Calculated properties

Ni3Co4Fe7 (No. 123)
functional: r²SCAN
remark: doubtful: it includes the strain energy of another functional's geometry
formation energy from the elements: -0.11 eV per atom

Sr2HfSnO6 (Fm-3m)
functional: DFT-LDA
remark: doubtful: it includes the strain energy of another functional's geometry
formation energy from the elements: -3.24 eV per atom

Ti3TaSi3Ge (No. 6)
functional: GGA-PBEsol
formation energy from the elements: -0.51 eV per atom

perovskite WNaO3
functional: DFT-LDA
formation energy from the elements: -2.48 eV per atom